PBEsol at r2SCAN's lattice gives N on O's site next to Si on Hf's site in HfO2 (Pca21) (charge +1, at a 3-fold site of O, C1 symmetry, local vibrational mode: the highest of 3, shared by the defect's N and Si) (remark: its lab check passed, but had no case like this) a harmonic frequency ω of 897 cm⁻¹.

r2SCAN meta-GGA gives an extra Be atom in organosilicate glass (SiCOH) with CH2 as a quarter of its bridges (charge +1, mean over cells' lowest sites) (remark: this method missed its lab check; the glass is a bond-switching model) a nearest-neighbor distance of Be of 1.50 Å.

PBEsol on HSE06 geometries gives S on O's site next to a vacancy of Si in α-quartz SiO2 (P3221) (charge -1, spin 1/2, about C1 symmetry, nucleus: O with 2 Si at 1.61 to 1.65 Å, 4.6 Å from the atom with the most spin) (remark: this charge is never the stable one) a ¹⁷O isotropic hyperfine coupling constant of -4.49 MHz, a ¹⁷O dipolar hyperfine coupling T (A∥ = a_iso + 2T) of -2.45 MHz, a ¹⁷O quadrupolar coupling constant CQ of -5.07 MHz and a local spin population from Voronoi analysis of 0.015 electrons.

r2SCAN with semicore states gives an O atom (bonded to 2 In and 1 Ga at 1.88 to 2.20 Å) in amorphous mixed oxide of indium, gallium and zinc in the atomic proportions 3:2:1 (quenched, defect-free, sample ID 5) (remark: such values missed their lab check; a learned potential made the glass) a nuclear quadrupole coupling constant C_Q of ¹⁷O of 4.66 MHz.

RPBE ΔSCF on r2SCAN+rVV10 geometries predicts that an N atom (bonded to C and W) of intact adsorbed W(NtBu)2(NMe2)2 on bare Cu(111) (coverage 0.67 per nm²) (remark: its lab check passed, but had no case like this; a charge-transfer final state, so the main line may lie higher) has a N 1s core-level binding energy (CLBE, Fermi-level reference, aligned to one measured peak) of 397.32 eV.

LAK with a full core hole on r2SCAN geometries predicts that an O atom (neighbours Zn at 1.96 Å (which has 4 O), Zn at 1.98 Å (4 O), Zn at 2.13 Å (4 O), In at 2.17 Å (5 O); 2.84 Å from the defect) at an O vacancy (charge 0; the missing O was bonded to 4 Zn; nearest metals Zn at 1.7 Å, Zn at 1.9 Å, Zn at 2.1 Å, Zn at 2.8 Å and Zn at 2.9 Å) in amorphous In-Zn oxide (In:Zn = 1:5) (1 eV broadening, energy scale calibrated to ZnO's measured peak) (remark: not checked against measurements; a learned potential made the glass; it may ionize in a larger cell) has an O K-edge XAS peak cross-section (1st of 5 peaks) of 0.96 Mb, a maximum cross-section σ_max of O K-edge absorption peak 2 of 5 of 0.88 Mb, a photoabsorption cross-section σ at the 3rd of 5 O K-edge peaks of 0.86 Mb, a maximum cross-section of the 4th of 5 peaks in the O K-edge absorption spectrum of 0.43 Mb and a maximum cross-section of the 5th of 5 peaks in the O K-edge absorption spectrum of 0.39 Mb.

DD-PBE0 on HSE06 geometries predicts that a rhodium interstitial defect in wurtzite gallium(III) nitride (charge 0, spin 1/2, about C1 symmetry, nucleus: Ga with 4 N at 1.89 to 2.12 Å and 1 Rh at 2.30 Å, 2.3 Å from the atom with the most spin) has a CQ(⁶⁹Ga) of 41.6 MHz and a local spin population from Voronoi analysis of 0.001 electrons.

optB88-vdW//rev-vdW-DF2 gives HCOOH* → HCOO* + H* on Ir(111) precovered with 3.9 CO/nm² (cell cross-section 1.03 nm^2) (remark: the same calculation in rev-vdW-DF2 missed its lab check on clean surfaces' barriers; any barrier to entering the layer is left out) an energy of the activated complex relative to the reactant in the gas phase of -0.23 eV.

DD-PBE0 on HSE06 geometries gives a silver atom occupying a silicon lattice site in β-silicon nitride (P63/m, #176) (charge -2, spin 1/2, about Cs symmetry, nucleus: N with 2 Si at 1.66 to 1.67 Å and 1 Ag at 2.04 Å, 2.04 Å from the atom with the most spin) a ¹⁴N isotropic hyperfine coupling constant of 45.4 MHz, a ¹⁴N dipolar HFCC A_dip (A∥ = A_iso + 2A_dip) of 15.2 MHz, a ¹⁴N NQCC of -3.02 MHz and a local spin population from Voronoi analysis of 0.298 electrons.

r2SCAN meta-GGA predicts that N on O's site next to N on O's site in Si2N2O (Cmc21) (in its lowest form at each charge) (remark: the supercell may bias an open shell's anisotropy; not checked against measurements) has a P_min (q = +1, EF at VBM), lowest principal value of the elastic dipole tensor Pij (P > 0 for expansion) of 2.8 eV, a middle of the three eigenvalues of the elastic dipole P, charge state q = +1, Fermi level pinned at the VBM, P > 0 for expansion of 3.0 eV and a P1 in the +1 charge state for EF = Ev (elastic dipole principal values ordered P1 ≥ P2 ≥ P3, positive for dilatation of the crystal) of 14.4 eV.

r2SCAN meta-GGA predicts that an extra B atom in amorphous W2N (in one cell, at the most stable site, with nearby atoms W 2.23, W 2.23, W 2.24, W 2.25, W 2.29, W 2.36, W 2.53 Å away, without zero-point energy) (remark: not checked against measurements; a learned potential made the glass) has a solution energy per solute atom at the energetically preferred site, with respect to α-rhombohedral boron of -2.11 eV.

r2SCAN meta-GGA gives palladium diffusion by exchange with a vacancy in zirconium diboride (ZrB2) (P6/mmm, #191) (replacing zirconium, with a zirconium-site vacancy as its partner) (remark: this method missed its lab check; may not be converged with the cell's size) an activation energy of diffusion at a fixed vacancy concentration of 4.19 eV.

ωB97M-V/SMD//B3LYP-D4 gives the first transition state in the aqueous cleavage of the Si-O bond of Si(CH3)2(OH)-OSiH3 (a cluster model of a low-k organosilicate) by HF with HCl (3 further explicit waters, etchant at 1 mol/L, its parts already together, associative path; at this point: Si-F forms and H transfer) a Si-O Wiberg bond order (bond to the leaving group) of 0.73, an intrinsic atomic orbital (IAO) charge on the Si center of 1.67 e, an IAO partial charge of the leaving oxygen atom of -1.00 e and a WBI of the forming Si–F bond of 0.21.

r2SCAN meta-GGA gives the complex formed by a silicon-on-carbon antisite and a silicon-on-carbon antisite in 4H-silicon carbide (4H polytype, charge 0, Cs symmetry, local vibrational mode: the highest of 5, in a phonon gap) a fraction of the mode's kinetic energy localized on the defect's Si atom of 0.33, a fraction of the mode's kinetic energy on one Si atom 2.15 Å from the defect Si (larger fraction of 2 such atoms) of 0.21, a normalized kinetic energy distribution (KED) weight of the Si atom contributing most to the mode out of 4 nearby of 0.14, a kinetic energy distribution (KED) fraction of the mode for Si at 2.15 Å from the defect Si (lower-share atom of 2) of 0.06, a mode kinetic energy fraction on the 2nd-largest contributor of 4 nearby Si atoms of 0.04 and a modal KE fraction (nearby Si, 3rd highest value of 4) of 0.03.

r2SCAN molecular dynamics predicts that the recoil ejection of In from the surface of bare bixbyite In2O3(111) (kick along the outward normal to the In atom, which has 5 In-O bonds to the surface and lies 0.87 Å below the highest atom, 1.78 nm² cell at 0 K) (remark: not checked against measurements; it probably comes clear as an ion, and the cost of making it neutral is counted) has a threshold energy for recoil ejection of 15.3 eV and a threshold recoil energy normalized to the frozen-atom removal energy of 1.28.

DD-r2SCAN predicts that a gold atom occupying a hafnium lattice site in ordered Hf0.5Zr0.5O2 (Pc, #7) (spin magnetic moments of 1 and 0 μB in charge states 0 and -1, respectively) (remark: the host also self-traps holes; such values missed their lab check) has a vertical transition energy for radiative hole capture, initial charge state -1 of 0.69 eV and a Franck-Condon photoionization energy for hole release from charge 0 of 3.03 eV.

r2SCAN+rVV10 predicts that one N2 molecule in amorphous Y2Si2O7 (remark: not checked against measurements; a learned potential made the glass) has an insertion energy at the most favorable site (from the gas phase, negative when bound, median across 5 cells) of 0.27 eV and a median solution energy over 5 cells with zero-point correction (most favourable site in each, relative to the free gas, negative if bound) of 0.34 eV.

rev-vdW-DF2//r2SCAN+rVV10 predicts that the reaction AsH2* + H* → AsH* + H2(g) (elimination from an adsorbed fragment; the group's H leaves with the other site's H) at two bonded surface atoms (Ga-AsH2 and P-H) on (110) surface of GaP, otherwise clean (slab area 1.25 nm² per cell) (remark: not checked against measurements; a lower path may exist) has an Ea of 1.66 eV and an Ea,rev (from adsorbed products) of 1.12 eV.

a collision-limit estimate on CCSD(T)//PBE0-D3(BJ) gives the gas-phase reaction VCl3(OEt) → VCl3 + OEt (remark: not checked against measurements; the program warned about an electronic state) a common logarithm of an upper bound on the high-pressure-limit rate constant in s⁻¹ at 200 °C of -17.8, a common logarithm of an upper bound on the high-pressure-limit rate constant in s⁻¹ at 300 °C of -11.3 and a common logarithm of an upper bound on the high-pressure-limit rate constant in s⁻¹ at 400 °C of -6.7.

HSE06 hybrid DFT gives a bismuth atom occupying a sulfur lattice site in stibnite antimony sulfide (Wyckoff position 4c, coordinated by 3 Sb at an average distance of 2.75 Å) (remark: spin-orbit coupling matters here, and is left out; not checked against measurements) a transition level (3+/5+) above Ev of 0.42 eV and a transition level (3+/5+) below Ec of 1.42 eV.

RPBE gives an O vacancy near the interface of amorphous HfO2 on monolayer WS2 (6.1 Å into the amorphous HfO2 from interface 1, total charge 0, reaction: the O vacancy + H2 → 2 H on its cations) (remark: one path at one site in one model; the H2 is bound to the site; not checked against measurements) a forward reaction barrier of 0.09 eV, a reverse barrier of 1.47 eV and an energy of the final state relative to the initial state of -1.38 eV.

harmonic transition-state theory on RPBE//rev-vdW-DF2 gives the reaction SiCl4* → SiCl3* + Cl* on Si-terminated TaSi2(10-12) precovered with 7.9 Cl per nm² (1.53 nm² cell) (remark: the surface itself rearranges; the layer rearranges into a lower form than its reference; the layer has a lower arrangement that the search missed; the barrier may be too high, as the path starts above the reactants' lowest state; counts from the reactant's rearranged layer; the top may be too high, as its layer is in a higher form than the reactant's; may include a further rebuilding of the surface; DFT didn't follow the whole path; may be too fast, as any rise to the separated fragments isn't counted; the reactant is unbound in this method, so this means little) a log10(k1/s⁻¹), forward step, T = 200 °C of -22.5, a log10(k1/s⁻¹), forward step, T = 300 °C of -16.5 and a log10(k1/s⁻¹), forward step, T = 400 °C of -12.3.

r2SCAN+rVV10 predicts that the etch step SF6(g) → F (on 3 Co) + SF5 (on 2 Co), where the SF5 is held only through its F, with no bond from its S to the surface (SF6 breaking its S-F bond) on adsorbate-free Co(0001) (0.84 nm^2 surface supercell) has a ZPE correction to Ea (from the adsorbed state) of -0.13 eV, a ZPE correction to ETS (referenced to separated reactants) of -0.13 eV, a zero-point energy change upon adsorption prior to reaction of 0 eV and a zero-point energy correction to the reaction energy, from separated reactants to product of -0.16 eV.

TASK predicts that H interstitial (H_i) near the interface, o-Hf0.5Zr0.5O2(100) on a-Al2O3 (3.5 Å from interface 1 in a-Al2O3, bonded to 1 O for q = +1 and to 2 Al for q = -1) (remark: one site in one model; its depth differs with its charge; the same calculation in HSE06 missed its lab check) has an effective electron correlation energy, U_eff, of the defect in charge state 0 of -3.57 eV.

r2SCAN+rVV10 gives the reaction HF(g) → F(surface) + 1/2 H2(g) on initially bare CoSi2(111), ending in a Si-Co-Si trilayer, after adsorbing 3.6 F per nm² (1.10 nm² cell) (remark: not checked against measurements) an integral reaction energy at this coverage, averaged from zero coverage of -1.53 eV.

DFT-LDA gives a parallel bilayer of CdI2-type ZnBr2 in AbC BcA stacking (stacking listed bottom to top, anions in uppercase) (remark: not checked against measurements) an interlayer sliding energy measured from the AbC AbC registry of 2.97 meV per unit cell, an interlayer separation measured between the facing planes of atoms of 3.168 Å, an interlayer C-mode frequency (rigid-layer approximation) of 13.0 cm⁻¹ and a wavenumber of the rigid-layer breathing mode of 28.2 cm⁻¹.

LAK on r2SCAN geometries predicts that an O atom (bonded to 3 Ga; 3.28 Å from the defect) at an O vacancy (charge 0; the missing O was bonded to 3 Ga; nearest metals Ga at 1.5 Å, Ga at 1.5 Å, Ga at 2.0 Å, Ga at 3.2 Å and Zn at 3.3 Å) in a-Ga-Zn-O (cation ratio Ga:Zn = 5:1) (remark: such values missed their lab check; a learned potential made the glass) has a nuclear quadrupole coupling constant C_Q of ¹⁷O of 4.72 MHz.

LC-ωPBE-D3(BJ)/SMD//B3LYP-D4 with no outer waters predicts that the aqueous conversion of [Zr(C4H4O5)(OH)2(H2O)2] (distorted pentagonal bipyramidal, singlet, ligand bound by 1 alcohol OH and 2 carboxyl O, protonated at coordinated alcohol O) to [Zr(C4H5O5)(OH)3(H2O)] (octahedral, singlet, ligand bound by 1 alcohol OH and 1 carboxyl O, protonated at carboxyl O and coordinated alcohol O) (balanced by liquid water; ligand, in any protonation state: L-malate) (remark: not checked against measurements) has a Gibbs energy change under standard-state conditions at 25 °C of 7.0 kJ/mol.

LAK on r2SCAN geometries gives an O atom (bonded to 3 In and 1 Ga at 1.87 to 2.26 Å) in amorphous In-Ga oxide (In:Ga = 2:1) (defect-free, quenched sample 6) (remark: such values missed their lab check; a learned potential made the glass) a nuclear quadrupole coupling constant C_Q of ¹⁷O of 1.50 MHz.

RPBE on rescaled r2SCAN geometries gives the Al_Mo–S_Mo defect pair in molybdenum (Mo) (Im-3m, #229) (108-site supercell, r = 3.08 Å, lattice-site spacing 2.73 Å, no neighbours of the host in common) (remark: the same calculation in r2SCAN missed its lab check on indium's pairs in Cu and Ag; may not be converged with the k-mesh) a binding energy of the complex (positive if association is favoured) of -0.116 eV.

ωB97M-V//ωB97X-D3(BJ) predicts that the gas-phase protolysis Ir(cod)Cp + HI → Ir(cod)I + CpH (cod: 1,5-cyclooctadiene) (remark: this method missed its lab check on transition metals' reaction enthalpies) has a H(products) − H(reactants) at 298 K of 87.4 kJ/mol, a reaction Gibbs energy ΔrG at 100 °C and 1 bar of 72.1 kJ/mol, a reaction Gibbs energy ΔrG at 200 °C and 1 bar of 68.3 kJ/mol, a reaction Gibbs energy ΔrG at 300 °C and 1 bar of 64.7 kJ/mol and a reaction Gibbs energy ΔrG at 400 °C and 1 bar of 61.4 kJ/mol.

HSE06 on r2SCAN geometries gives a Ga atom (bonded to 5 O; 3.86 Å from the defect) at an O vacancy holding one H (charge +1; as H on metal; the missing O was bonded to 1 In and 3 Ga; nearest metals Ga at 1.9 Å, Ga at 2.1 Å, Ga at 2.5 Å, In at 2.5 Å and Ga at 3.2 Å) in amorphous mixed oxide of indium, gallium and zinc in the atomic proportions 1:4:1 (remark: such values missed their lab check; a learned potential made the glass) a gallium-71 quadrupolar coupling C_Q of -18.8 MHz.